First-principles data

Formula  Space group  System  Functional  Remark  Result
RuCa₂Cl₆  C2/m, No. 12  -  r2SCAN+rVV10  -  formation energy per atom -2.02 eV atom⁻¹
Ga₆Ca₅O₁₄  Cm, No. 8  -  HSE06 hybrid DFT  -  calculated electronic band gap 4.82 eV
ordered Ge₀.₂₅Si₀.₇₅  R-3m, No. 166  -  HSE06 hybrid DFT  -  calculated electronic band gap 0.95 eV
Au₅Os₄Re₅Hf₁₂  C2/m, No. 12  -  r2SCAN meta-GGA  -  formation energy per atom -0.34 eV atom⁻¹
Th₅Ge₃  P6₃/mcm, No. 193  -  r2SCAN meta-GGA  -  net spin moment 0.00 μB per atom
ordered Ba₀.₂₅Sr₀.₇₅O  Pm-3m, No. 221  -  r2SCAN meta-GGA  -  calculated density 5.26 g cm⁻³; energy relative to the most stable decomposition products 43 meV/atom; E_coh 5.23 eV atom⁻¹
Sn₂Cs₂O₃  R-3m, No. 166  (0001)-oriented surface  r2SCAN meta-GGA  may be polar  surface energy per unit area 0.39 J/m^2
RbAlTe2  I4/mcm  (110) surface, against: water  r2SCAN meta-GGA  -  ionization energy (IE) calculated with a semilocal XC functional 3.32 eV; semilocal electron affinity χ = E_vac − E_C 1.04 eV